First-principles data

Within r²SCAN, H at an interstitial site (H_i) in Lu2Mg7 [R3m] (remark: in a cell of 18 atoms) is found to have a binding energy of an extra hydrogen atom to the host lattice of 0.86 eV and a V(host + one H atom) − V(host) of 1.2 Å3.
Within an optimally tuned hybrid (PBE-based), Ta3NbO4(AsO4)4 [P21] is found to have a tuned amount of Fock exchange in the short range of 29.4 % and a Wannier spread Ω of the orbital used for tuning of 1.71 Å².
Rh2Th2O7 [Fd-3m] was studied in r2SCAN+U, where its enthalpy of formation equals -2.61 eV/atom.
Within r²SCAN, the (21-30) surface of Y4InN3 [P63/mmc] is found to have an electron work function of 2.50 eV.